Q: What does r2SCAN give for PtCo4Rh3 (No. 25)?
A: The theoretical density is 12.02 g/cm^3, the average nearest-neighbour interatomic distance is 2.571 Å, the cell parameter a is 2.664 Å, the lattice constant b is 4.229 Å, the c lattice constant is 9.068 Å and the average distance from the Pt site to its 12 nearest neighbors is 2.664 Å.

Q: What does PBEsol give for Ti2HfC4 (No. 71)?
A: The theoretical density is 8.248 g/cm^3, the average nearest-neighbour interatomic distance is 1.904 Å, the cell parameter a is 2.727 Å, the lattice constant b is 3.202 Å, the c lattice constant is 14.86 Å and the average distance from the C site to its first coordination shell is 1.731 Å.

Task: estimate the PBEsol result for Pb2Ni2Np (No. 139).
Answer: theoretical density 12.39 g/cm^3, average nearest-neighbour interatomic distance 2.699 Å, cell parameter a 4.400 Å, c lattice constant 10.64 Å and average distance from the Pb site to its 5 nearest neighbors 2.589 Å

Q: What does r2SCAN give for W2Mo2CrC5 (Cm)?
A: The theoretical density is 11.11 g/cm^3, the average nearest-neighbour interatomic distance is 2.152 Å, the cell parameter a is 5.763 Å, the lattice constant b is 5.582 Å, the c lattice constant is 12.56 Å and the cell angle beta (conventional cell) is 96.59 degrees.

Task: estimate the PBEsol result for Fe15Pt (No. 221) (-1% uniaxial strain along [001]).
Answer: theoretical density 9.499 g/cm^3, average nearest-neighbour interatomic distance 2.419 Å, shortest center-to-vertex distance in the Pt coordination polyhedron 2.505 Å, maximum first-shell bond length around platinum 2.839 Å and average strain perpendicular to the loading direction 0.354 %

Task: estimate the r2SCAN result for CuBa2O2ClBr (No. 107).
Answer: theoretical density 5.461 g/cm^3, average nearest-neighbour interatomic distance 2.564 Å, cell parameter a 4.109 Å, c lattice constant 17.49 Å and average distance from the Ba site to its 4 nearest neighbors 2.750 Å

Task: estimate the HSE06 result for KBrF2 (No. 166).
Answer: theoretical density 2.655 g/cm^3, average nearest-neighbour interatomic distance 2.152 Å, cell parameter a 4.314 Å and average distance from the K site to its 6 nearest neighbors 2.715 Å

Task: estimate the r2SCAN result for Al4RhNi (No. 156).
Answer: theoretical density 5.305 g/cm^3, average nearest-neighbour interatomic distance 2.546 Å, cell parameter a 2.820 Å, c lattice constant 12.25 Å and average distance from the Rh site to its 12 nearest neighbors 2.688 Å

Q: What does r2SCAN give for MoCr4Ti2Ta (No. 47)?
A: The theoretical density is 8.713 g/cm^3, the average nearest-neighbour interatomic distance is 2.548 Å, the cell parameter a is 4.119 Å, the lattice constant b is 4.412 Å, the c lattice constant is 6.090 Å and the average distance from the Ti site to its 8 nearest neighbors is 2.621 Å.

Task: estimate the r2SCAN result for Co7RuNi2 (P3m1).
Answer: theoretical density 9.474 g/cm^3, average nearest-neighbour interatomic distance 2.447 Å, cell parameter a 2.518 Å, c lattice constant 20.15 Å and average distance from the Ru site to its 12 nearest neighbors 2.556 Å

Q: What does r2SCAN give for ZnRbK3P2 (No. 160)?
A: The theoretical density is 2.217 g/cm^3, the average nearest-neighbour interatomic distance is 2.865 Å, the cell parameter a is 5.674 Å, the c lattice constant is 26.60 Å and the average distance from the Zn site to its 2 nearest neighbors is 2.194 Å.

Q: What does r2SCAN give for WZr4 (No. 87)?
A: The theoretical density is 8.425 g/cm^3, the average nearest-neighbour interatomic distance is 2.856 Å, the cell parameter a is 7.928 Å, the c lattice constant is 3.442 Å and the average distance from the Zr site to its 14 nearest neighbors is 3.267 Å.

Q: What does r2SCAN give for Fe2Sr2NaN3 (No. 9)?
A: The theoretical density is 4.468 g/cm^3, the average nearest-neighbour interatomic distance is 2.108 Å, the cell parameter a is 6.503 Å, the lattice constant b is 11.44 Å, the c lattice constant is 7.033 Å and the cell angle beta (conventional cell) is 90.48 degrees.

Q: What does r2SCAN give for silicon(IV) oxide (No. 87)?
A: The theoretical density is 3.532 g/cm^3, the average nearest-neighbour interatomic distance is 1.762 Å, the cell parameter a is 9.196 Å, the c lattice constant is 2.672 Å and the average distance from the Si site to its 6 nearest neighbors is 1.782 Å.
As measured, SiO2 (amorphous, fused quartz glass) has a density of 2.2 g/cm³ (293 K).

Q: What does r2SCAN give for RuMn5 (No. 38)?
A: The theoretical density is 9.466 g/cm^3, the average nearest-neighbour interatomic distance is 2.441 Å, the cell parameter a is 4.013 Å, the lattice constant b is 2.534 Å, the c lattice constant is 12.96 Å and the average distance from the Ru site to its 12 nearest neighbors is 2.525 Å.

Task: estimate the PBEsol result for Cd3PtAu2 (P4/mmm).
Answer: theoretical density 14.46 g/cm^3, average nearest-neighbour interatomic distance 2.869 Å, cell parameter a 3.019 Å, c lattice constant 11.67 Å and average distance from the Cd site to its 14 nearest neighbors 3.069 Å